Computed values

amorphous In-Ga-Zn oxide (In:Ga:Zn = 3:1:2), Zn atom (bonded to 4 O; 2.97 Å from the defect) at an O vacancy holding one H (charge +1; as H on metal; the missing O was bonded to 1 In, 1 Ga and 2 Zn; nearest metals Ga at 1.7 Å, In at 2.2 Å, Zn at 2.9 Å, Zn at 3.0 Å and Zn at 3.0 Å) by DFT-r2SCAN (remark: not checked against measurements; a learned potential made the glass; includes a lasting rearrangement of the glass; without the cell's charged background, about 0.2 eV higher per unit of positive charge; with the core hole its sign may differ) -> initial-state Zn 1s binding-energy shift (relative to its element's mean in the defect-free film) 0.10 eV, initial-state Zn 1s binding-energy shift (relative to the same atom without the defect) 0.30 eV
gaseous NF2Cl, name: chlorodifluoroamine by ωB97M-V//ωB97X-D3(BJ) -> vertical ionization energy 12.06 eV
monoclinic ZrO2, space group P21/c, with Ti substituted on 6.25% of the cation sublattice, in-plane cell vectors of the polar phase's (111) plane scaled by 0% biaxial strain, own orientation of lowest energy, one special quasi-random Zr30Ti2O64 cell by r2SCAN+rVV10 (remark: the monoclinic phase is strongly distorted) -> mean Born effective charge of Ti 5.29 e, mean Born effective charge of Zr 5.38 e, mean Born effective charge of O -2.69 e
zinc-blende GeSi, Ni-for-Si substitution (Ni_Si) by DFT-HSE06 (remark: a further charge may be stable; a charge may not be stable; this method missed its lab check) -> lowest stable charge -2 e
Cl/Si(001)-(2×1) with rebonded SB-type steps, reaction SiH4(g) + Cl* → SiH3* + HCl(g) (exchange with a surface group; the two bonds swap partners) at a surface Si atom that is rebonded to a step, surface supercell of 4.73 nm² by r2SCAN+rVV10 -> zero-point correction to the activation barrier (from the adsorbed state) -0.08 eV, zero-point correction to the transition-state energy (relative to the separated reactants) -0.03 eV, zero-point correction to the adsorption energy before reaction 0.05 eV, zero-point correction to the reaction energy (from the separated reactants to the separated products) -0.02 eV
SiOCH model surface of methylated a-SiO2 (2.8 Si-CH3/nm², 1.4 OH/nm²), reaction MoF6 → MoF5* + F* (opening one of the surface's Si-O bonds), supercell area 1.45 nm², p_gas = 10 Pa by transition-state theory on optB88-vdW//r2SCAN+rVV10 (remark: r2SCAN+rVV10 missed its lab check on sticking probabilities; one patch of a glass that a learned potential made; the product can fall back, so it assumes a further step that takes 1 s; the slab may have a lower form; with estimated vibrations) -> log10 of the net rate per site in s⁻¹, ignoring competing reactions (150 °C) -6.8, log10 of the net rate per site in s⁻¹, ignoring competing reactions (250 °C) -7.3, log10 of the net rate per site in s⁻¹, ignoring competing reactions (350 °C) -8.3, log10 of the net rate per site in s⁻¹, ignoring competing reactions (450 °C) -9.1
bare RuAl (110) substrate, surface Ru atom (bonded to 6 Al and 4 Ru, and to N of the adsorbate; 0.1 Å above the adsorbate-free surface's top heavy atom) beside intact adsorbed NH3, at a coverage of 1.00/nm² by r2SCAN+rVV10 -> shortest bond length Ru-Al 2.58 Å, longest bond length Ru-Al 2.66 Å, shortest bond length Ru-Ru 3.01 Å, longest bond length Ru-Ru 3.07 Å, bond length Ru-N (to the adsorbate) 2.22 Å
one Sn atom on a free-standing octahedral (1T) SnS2 monolayer missing one S atom from its upper face by RPBE on r2SCAN+rVV10 geometries (remark: not checked against measurements) -> barrier to pass through the sheet from where it lands (from above) 2.46 eV, barrier to pass through the sheet from where it lands (from below) 2.51 eV
magnesium monoxide (Fm-3m), cation-centered coherent twin boundary (CTB) on (111) by PBEsol on r2SCAN geometries (remark: not checked against measurements) -> fault energy 1004 mJ/m²
gaseous Zr(vinyl)(OMe)3, name: trimethoxo(vinyl)zirconium by B2GP-PLYP-D3(BJ)//ωB97X-D3(BJ) (remark: not checked against measurements) -> vertical ionization energy 8.95 eV, adiabatic ionization energy 7.93 eV
the gas-phase ligand exchange Co(acac)2 + AlH3 → CoH(acac) + AlH2(acac), acac: acetylacetonate by ωB97X-D3(BJ) -> reaction entropy at 298 K and 1 bar 34.7 J/(mol K), zero-point contribution to the reaction enthalpy 5.6 kJ/mol
amorphous indium zinc oxide with an atomic In:Zn ratio of 2:1, O vacancy (charge +1) by HSE06 on r2SCAN geometries (remark: not checked against measurements; a learned potential made the glass; such forms are almost never the stable ones; most sites may ionize in a larger cell; some sites aren't minima in HSE06) -> standard deviation of the whole ESR pattern from In, Ga and H hyperfine splittings (mean over 11 sites) 379.8 mT, standard deviation of the whole ESR pattern from In, Ga and H hyperfine splittings (lowest of 11 sites) 232.9 mT, standard deviation of the whole ESR pattern from In, Ga and H hyperfine splittings (highest of 11 sites) 463.8 mT, scatter (1σ) of the standard deviation of the whole ESR pattern from In, Ga and H hyperfine splittings (over 11 sites) 82.3 mT
gas-phase reaction ReCp(CO)2(NMe3) → ReCp(CO)(NMe3) + CO by PBE0-D3(BJ) -> Re-C distance to the leaving ligand in the reactant 1.880 Å, total Wiberg-Mayer bond order to the leaving ligand 1.32, relaxed force constant of the bond that breaks 422 N/m, Bader charge on the leaving ligand in the reactant -0.44 e, electronic dissociation energy to unrelaxed fragments 362 kJ/mol
an O vacancy with added 2 F near the interface of amorphous SiO2 on amorphous InGaZnO4, 3.1 Å into the amorphous InGaZnO4 from interface 2 by HISS (remark: one site in one model; a lower structure may be missing; not checked against measurements) -> passivation reaction energy (negative if exothermic) exchanging atoms with F2 molecules (Fermi level at mid-gap of amorphous InGaZnO4) -5.83 eV, passivation reaction energy (negative if exothermic) from 2 HF, releasing H2 (Fermi level at mid-gap of amorphous InGaZnO4) 0.25 eV
TS of the silylation NbCl5(g) + SiH4(g) → Nb(SiH3)Cl4(g) + HCl(g), singlet-state reaction by ωB97X-D3(BJ) -> Nb-Cl distance (breaking bond) 2.77 Å, Nb-Cl Mayer bond order (breaking bond) 0.49, H-Si distance (breaking bond) 1.93 Å, H-Si Mayer bond order (breaking bond) 0.17, Nb-Si distance (forming bond) 2.66 Å, Nb-Si Mayer bond order (forming bond) 0.82
a-In–Ga–Zn–O with cation ratio In:Ga:Zn = 4:2:3, O atom (bonded to 4 Zn at 1.91 to 1.97 Å), quenched structure 3, no defects by DFT-r2SCAN (remark: such values missed their lab check; a learned potential made the glass; the sign means little, as η is near 1) -> quadrupole coupling C_Q of ¹⁷O 2.01 MHz, field-gradient asymmetry η 0.99
metallic rhodium (Fm-3m), tensile axis ∥ [100], all other σij = 0 by DFT-r2SCAN (remark: run without spin, though a magnetic state lies lower at the highest stress; past the first instability in r2SCAN) -> distance between the Rh-Rh neighbours that the load stretches most (at 12.5% tensile strain) 2.822 Å, distance between the Rh-Rh neighbours that the load stretches most (at 15% tensile strain) 2.852 Å, distance between the Rh-Rh neighbours that the load stretches most (at 17.5% tensile strain) 2.881 Å, distance between the Rh-Rh neighbours that the load stretches most (at 20% tensile strain) 2.912 Å, distance between the Rh-Rh neighbours that the load stretches most (at 22.5% tensile strain) 2.944 Å, distance between the Rh-Rh neighbours that the load stretches most (at 25% tensile strain) 2.977 Å
Mo native oxide, modeled as a-MoO3 with 4.1 OH/nm², reaction Ru(tmm)(CO)3 → Ru(tmm)(CO)2* + CO (Ru(tmm)(CO)3 = tricarbonyl(trimethylenemethane)ruthenium) at a full inhibitor layer of 3-hexyne (bound by hexyne + H* → C6H11*; 2.7 per nm²), supercell area of 1.46 nm² by r2SCAN+rVV10 (remark: not checked against measurements; one patch of a glass that a learned potential made) -> reaction energy (from the separated reactants to the adsorbed products) 1.15 eV, reaction energy (from the separated reactants to the separated products) 1.27 eV
gas-phase reaction MoOF4 + Si(OH)(NH2)3 → MoO(OSi(NH2)3)F3 + HF, second reactant: a molecular model of a silanol on nitride; surface modeled: silicon nitride by ωB97X-V (remark: the new group bends back onto the metal, which a surface may not allow) -> Mo-O distance (new bond in the first product) 1.87 Å, Mo-O Mayer bond order (new bond in the first product) 0.99, Hirshfeld charge on the Mo in the first product 1.03 e
2H-molybdenum(IV) sulfide (P63/mmc), H-for-S substitution (H_S) by r2SCAN+rVV10 with HSE06 band edges (remark: this method missed its lab check) -> transition level above valence band (+1/0) 0.30 eV, transition level below conduction band (+1/0) 1.18 eV, transition level above valence band (0/-1) 0.84 eV, transition level below conduction band (0/-1) 0.63 eV
Cl substituting for Ru at the metastable form of the coincidence interface of RuAl(110) with O-terminated α-quartz SiO2(0001), one impurity atom per 1.26 nm², near-coincidence match of 10:6 surface cells, in-plane rotation 0°, misfit accommodated by straining SiO2 1.1% and -1% by RPBE (remark: the same calculation in r2SCAN missed its lab check; an idealized interface, with no sites tried inside the SiO2; the partner has distorted; the clean interface may be only metastable; a lower, rearranged form isn't counted; the host has moments that may be an artifact; the interface was relaxed in a higher electronic state; the conductor would break within itself first; the fracture surfaces are metastable; the bare oxygen-rich face may have a lower form) -> Rice-Wang change in the work of separation per solute atom (negative if embrittling) (solute on the RuAl fracture surface) -0.98 eV
freestanding (111)-oriented ZrO2 thin film 10 cation layers thick, cut from the ferroelectric orthorhombic Pca2_1 phase, spontaneous polarization along c, positive termination gains 1 F⁻ and negative termination has 1 O swapped for F, both per 46 Å² by one-shot HSE06 on r2SCAN+rVV10 orbitals and geometries (remark: not checked against measurements; the k-mesh can miss a band edge) -> electron affinity (from the bulk band edge, polarization's positive face) 2.62 eV, electron affinity (from the bulk band edge, polarization's negative face) 2.20 eV
Ir(211) with adsorbed Ir(CH2CHCH2)2(CH2CHCH) by optB88-vdW//rev-vdW-DF2 (remark: the same calculation in rev-vdW-DF2 missed its lab check; some starts fell apart, so it may be short-lived) -> formation energy (against Ir(s), CH4(g) and H2(g)) 5.32 eV
gas-phase reaction Ru(C2H5)Cp(CO)2 + SiH(NH2)3 → RuHCp(CO)2 + Si(NH2)3(CH2CH3), second reactant: a molecular model of a hydride on nitride; surface modeled: silicon nitride by ωB97M-V//ωB97X-D3(BJ) -> Eckart tunneling factor at the highest transition state (100 °C) 1, Eckart tunneling factor at the highest transition state (200 °C) 1, Eckart tunneling factor at the highest transition state (300 °C) 1, Eckart tunneling factor at the highest transition state (400 °C) 1